Simulation summary

When SrZn2Al2 (I4/mmm) is calculated with PET-OMAD-S (machine-learned potential), the G_VRH is 36.02 GPa, the E_VRH is 89.69 GPa, the C11 is 101.4 GPa, the C12 is 25.16 GPa, the C13 is 47.51 GPa and the C33 is 85.01 GPa.
We ran optB88-vdW on Al_Si in SrSi2-type barium disilicide (1 in 32) (remark: doubtful: the moment doesn't fit the electron count, so bands are partly filled on this k-mesh) and found that its total spin magnetic moment of the cell is 0.877 μ_B and its max. atomic spin moment ms is 0.056 μ_B.
We ran EV93 on Va_Se^{0} (3-fold site) in ScZr4Se8 (R-3m) (26-atom cell) and found that its N(E) within ~0.4 eV of EF is 0.540 states/eV per atom.
When ScMoO2 (11-20) (R-3m) (6.0 Å film) is calculated with vdW-DF-cx, the electron affinity (EA) is 1.70 eV.
We ran DFT-HSE06 on Pt8Sn (100) (I4/mmm) (8.4 Å film) and found that its calculated bandgap energy is 0.00 eV.
We ran SOGGA on Al_Si (next to 9 Si, 4 Ti and 1 W) in Ti3WSi8 (C222) (1 in 16) and found that its N(E) within ~0.4 eV of EF is 0.318 states/eV per atom.
When Al_Ir in Ca4IrO6 (R-3c) (1 in 4) is calculated with DFT-r2SCAN, the cell length a is 9.292 angstrom, the cell length c is 11.12 angstrom, the average distance from the dopant site to its 6 nearest neighbors is 1.952 angstrom and the volume change per atom is -0.824 %.
When Al_Ni in HfNi2Si2 (I4/mmm) (1 in 10) is calculated with DFT-HSE06, the substitutional energy is 0.88 eV.
When Y3ScRh4Te4 (P-43m) is calculated with DFT-PBEsol, the speed of sound (shear waves, polycrystal) is 2.553 km/s and the ΘD (elastic) is 304.3 K.
When Va_In^{0} in Y3Pt2AgIn3 (P31m) (27-atom cell, from the pure elements) is calculated with DFT-r2SCAN, the formation enthalpy is 1.23 eV.
When the (100) surface of Mn2Pd3Au6 (C2/m) (8.6 Å film) is calculated with DFT-PBEsol, the WF is 4.88 eV.
When the (100) surface of PdGa3 (Cmcm) (8.5 Å film) is calculated with DFT-PBEsol, the WF is 4.10 eV.